Computed values

With transition-state theory on r²SCAN+rVV10, we obtain for bis(ethylcyclopentadienyl)ruthenium adsorbed on a full inhibitor layer of methanesulfonic acid (bound by MeSO3H + OH* → CH3SO3* + H2O; 3.4 per nm²) on amorphous SiO2 with 4.1 OH per nm² (1.45 nm² cell) (remark: not checked against measurements; one patch of a glass that a learned potential made; the slab has a lower form; with estimated vibrations) an Arrhenius activation energy of molecular desorption at 250 °C of 0.67 eV, a log10 of the pre-exponential for desorption of the adsorbed molecule without reaction, in s⁻¹, at 250 °C of 18.2, a log10 of the first-order rate constant for molecular desorption in s⁻¹ at 150 °C of 10.3, a log10 of the first-order rate constant for molecular desorption in s⁻¹ at 250 °C of 11.8 and a log10 of the first-order rate constant for molecular desorption in s⁻¹ at 350 °C of 12.8.